Calculated properties

Pt substituting for Nb (site 1 of 2) in BiNbO4 (space group P-1) (1 in 4) was studied in PBEsol, where its substitution energy E_sub equals 8.44 eV.
hexagonal TiNbMo2N4 (space group No. 187) was studied in HSE06, where its average DOS within approximately ±0.4 eV of the Fermi level equals 0.290 states/eV per atom.